Computed values

IrSnTe<sub>4</sub> in C2/m, #12 (+4.5% uniaxial strain parallel to [001]) was studied in PET-OMAD-S (machine-learned potential), where its E<sub>strained</sub> − E<sub>unstrained</sub> equals 9.703 meV atom⁻¹ and its uniaxial stress (+ tensile, − compressive) equals 2.755 GPa.
Within BEEF-vdW, LaIn2BiTe4 in P2/m (+1.2% biaxial strain in the (001) plane) is found to have an E<sub>strained</sub> − E<sub>unstrained</sub> of 1.349 meV atom⁻¹ and a mean in-plane stress σ<sub>∥</sub> (positive = tensile) of 0.481 GPa.
Within MACE-MPA-0 (machine-learned potential), hexagonal molybdenum monophosphide (under +1.5% shear between [11-20] and [1-100]) is found to have an E<sub>strained</sub> − E<sub>unstrained</sub> of 1.374 meV atom⁻¹ and a shear component of the stress tensor of 2.052 GPa.
NbPt<sub>2</sub> in Immm, #71 (+2% uniaxial strain parallel to [010]) was studied in CHGNet 0.3.0 (machine-learned potential), where its E<sub>strained</sub> − E<sub>unstrained</sub> equals 0.285 meV atom⁻¹ and its uniaxial stress (+ tensile, − compressive) equals 0.189 GPa.
AcF<sub>2</sub>I in P-3m1, #164 (-2.4% uniaxial strain parallel to [1-100]) was studied in r²SCAN+rVV10, where its E<sub>strained</sub> − E<sub>unstrained</sub> equals 4.127 meV atom⁻¹ and its uniaxial stress (+ tensile, − compressive) equals -2.341 GPa.
Within OFR2, In<sub>5</sub>P<sub>4</sub>Sb in Imm2, #44 ((100) in-plane biaxial strain of -3.6%, no out-of-plane cell relaxation) is found to have an E<sub>strained</sub> − E<sub>unstrained</sub> of 36.00 meV atom⁻¹ and a mean in-plane stress σ<sub>∥</sub> (positive = tensile) of -6.018 GPa.
NbAs2 in C2/m (+3% biaxial strain in the (100) plane, other dimensions held) was studied in r2SCAN, where its E<sub>strained</sub> − E<sub>unstrained</sub> equals 29.02 meV atom⁻¹ and its mean in-plane stress σ<sub>∥</sub> (positive = tensile) equals 7.990 GPa.
Within CHGNet 0.3.0 (machine-learned potential), In<sub>2</sub>RhY in Cmcm, #63 (under biaxial strain of -0.8% in the (100) plane) is found to have an E<sub>strained</sub> − E<sub>unstrained</sub> of 0.285 meV atom⁻¹ and a mean in-plane stress σ<sub>∥</sub> (positive = tensile) of -0.299 GPa.
germanium disulphide in P4<sub>2</sub>/nmc, #137 (under +1.2% shear between [100] and [001]) was studied in rev-vdW-DF2, where its E<sub>strained</sub> − E<sub>unstrained</sub> equals 0.121 meV atom⁻¹ and its shear component of the stress tensor equals 0.144 GPa.
Within r2SCAN, CdCu<sub>2</sub>SnTe<sub>4</sub> in I-42m, #121 (+0.75% uniaxial strain parallel to [100]) is found to have an E<sub>strained</sub> − E<sub>unstrained</sub> of 0.189 meV atom⁻¹ and a uniaxial stress (+ tensile, − compressive) of 0.268 GPa.
Within PET-OMat-S (machine-learned potential), tantalum(III) nitride in P-62m, #189 ((0001) in-plane biaxial strain of +1.6%, no out-of-plane cell relaxation) is found to have an E<sub>strained</sub> − E<sub>unstrained</sub> of 13.14 meV atom⁻¹ and a mean in-plane stress σ<sub>∥</sub> (positive = tensile) of 10.99 GPa.
fluorite calcium difluoride (under uniaxial strain of +2% in the [110] direction, other dimensions fixed) was studied in WC, where its E<sub>strained</sub> − E<sub>unstrained</sub> equals 2.161 meV atom⁻¹ and its uniaxial stress (+ tensile, − compressive) equals 2.610 GPa.
Within PBEsol, GeSi in P2<sub>1</sub>, #4 (-2% uniaxial strain parallel to [100]) is found to have an E<sub>strained</sub> − E<sub>unstrained</sub> of 4.160 meV atom⁻¹ and a uniaxial stress (+ tensile, − compressive) of -3.536 GPa.
Ba2Zn2AsSbF2 in P4mm (-0.5% uniaxial strain along [100]) was studied in PET-MAD-S 1.6 (machine-learned potential), where its E<sub>strained</sub> − E<sub>unstrained</sub> equals 0.141 meV atom⁻¹ and its uniaxial stress (+ tensile, − compressive) equals -0.397 GPa.
Within rigid-ion Morse (force field), MgO<sub>2</sub>Zn in Cmmm, #65 (under biaxial strain of -1.5% in the (001) plane) is found to have an E<sub>strained</sub> − E<sub>unstrained</sub> of 1.522 meV atom⁻¹ and a mean in-plane stress σ<sub>∥</sub> (positive = tensile) of -1.227 GPa.
Within PBEsol, N<sub>4</sub>WZn<sub>3</sub> in I-42m, #121 (under biaxial strain of -2% in the (100) plane) is found to have an E<sub>strained</sub> − E<sub>unstrained</sub> of 6.733 meV atom⁻¹ and a mean in-plane stress σ<sub>∥</sub> (positive = tensile) of -4.009 GPa.
Within LDA, AlAsGa<sub>3</sub>Sb<sub>3</sub> in Pmm2, #25 (under biaxial strain of +2.4% in the (100) plane) is found to have an E<sub>strained</sub> − E<sub>unstrained</sub> of 10.19 meV atom⁻¹ and a mean in-plane stress σ<sub>∥</sub> (positive = tensile) of 2.525 GPa.
CaIn2SnO6 in R3 (+1.5% biaxial strain in the (10-10) plane, other dimensions held) was studied in MACE-MPA-0 (machine-learned potential), where its E<sub>strained</sub> − E<sub>unstrained</sub> equals 5.390 meV atom⁻¹ and its mean in-plane stress σ<sub>∥</sub> (positive = tensile) equals 4.108 GPa.
Within PBEsol, cubic boron monophosphide (under biaxial strain of -3.6% in the (111) plane) is found to have an E<sub>strained</sub> − E<sub>unstrained</sub> of 47.77 meV atom⁻¹ and a mean in-plane stress σ<sub>∥</sub> (positive = tensile) of -18.97 GPa.
RuB2 in Pmmn (+0.75% shear strain between [001] and [100]) was studied in PET-OMat-S (machine-learned potential), where its E<sub>strained</sub> − E<sub>unstrained</sub> equals 0.230 meV atom⁻¹ and its shear component of the stress tensor equals 0.955 GPa.
RbCsMgBrCl3 in I4mm (+3% biaxial strain in the (001) plane, other dimensions held) was studied in r2SCAN, where its E<sub>strained</sub> − E<sub>unstrained</sub> equals 8.344 meV atom⁻¹ and its mean in-plane stress σ<sub>∥</sub> (positive = tensile) equals 1.289 GPa.
Within rev-vdW-DF2, 1T-HfSe2 in P-3m1 (-0.8% uniaxial strain along [11-20]) is found to have an E<sub>strained</sub> − E<sub>unstrained</sub> of 0.734 meV atom⁻¹ and a uniaxial stress (+ tensile, − compressive) of -0.927 GPa.
Cd3ZnO4 in P-43m (-0.5% biaxial strain in the (110) plane) was studied in WC, where its E<sub>strained</sub> − E<sub>unstrained</sub> equals 0.284 meV atom⁻¹ and its mean in-plane stress σ<sub>∥</sub> (positive = tensile) equals -0.606 GPa.
Al<sub>3</sub>As<sub>2</sub>B<sub>2</sub>P<sub>3</sub> in R3m, #160 (under biaxial strain of -1.5% in the (0001) plane) was studied in PBEsol, where its E<sub>strained</sub> − E<sub>unstrained</sub> equals 4.998 meV atom⁻¹ and its mean in-plane stress σ<sub>∥</sub> (positive = tensile) equals -3.098 GPa.
Within PET-OMat-S (machine-learned potential), GeNi<sub>3</sub> in P6<sub>3</sub>/mmc, #194 (-2.4% uniaxial strain parallel to [1-100]) is found to have an E<sub>strained</sub> − E<sub>unstrained</sub> of 4.640 meV atom⁻¹ and a uniaxial stress (+ tensile, − compressive) of -5.500 GPa.
AlAs<sub>4</sub>GaIn<sub>4</sub>P<sub>2</sub> in Cm, #8 (under biaxial strain of +0.75% in the (001) plane) was studied in r2SCAN, where its E<sub>strained</sub> − E<sub>unstrained</sub> equals 1.277 meV atom⁻¹ and its mean in-plane stress σ<sub>∥</sub> (positive = tensile) equals 1.051 GPa.
InTe in Fm-3m (-2.4% biaxial strain in the (111) plane) was studied in MACE-MPA-0 (machine-learned potential), where its E<sub>strained</sub> − E<sub>unstrained</sub> equals 5.618 meV atom⁻¹ and its mean in-plane stress σ<sub>∥</sub> (positive = tensile) equals -1.236 GPa.
fcc palladium (under biaxial strain of -1.6% in the (110) plane) was studied in EAM (force field), where its E<sub>strained</sub> − E<sub>unstrained</sub> equals 5.480 meV atom⁻¹ and its mean in-plane stress σ<sub>∥</sub> (positive = tensile) equals -3.702 GPa.
Within TM, In<sub>2</sub>LiSbTe<sub>2</sub> in I-4m2, #119 (under biaxial strain of -1.5% in the (110) plane) is found to have an E<sub>strained</sub> − E<sub>unstrained</sub> of 1.847 meV atom⁻¹ and a mean in-plane stress σ<sub>∥</sub> (positive = tensile) of -0.551 GPa.
Within PBEsol, ilmenite-type calcium metastannate (under biaxial strain of -1% in the (0001) plane) is found to have an E<sub>strained</sub> − E<sub>unstrained</sub> of 2.467 meV atom⁻¹ and a mean in-plane stress σ<sub>∥</sub> (positive = tensile) of -2.987 GPa.
SSc<sub>4</sub>Se<sub>3</sub>Te<sub>2</sub> in C2, #5 (under biaxial strain of +1% in the (010) plane) was studied in PBEsol, where its E<sub>strained</sub> − E<sub>unstrained</sub> equals 1.939 meV atom⁻¹ and its mean in-plane stress σ<sub>∥</sub> (positive = tensile) equals 1.205 GPa.
Ag<sub>5</sub>BrI<sub>4</sub> in I4/mmm, #139 (under biaxial strain of +1% in the (110) plane) was studied in GFN1-xTB (tight binding), where its E<sub>strained</sub> − E<sub>unstrained</sub> equals 1.739 meV atom⁻¹ and its mean in-plane stress σ<sub>∥</sub> (positive = tensile) equals 0.965 GPa.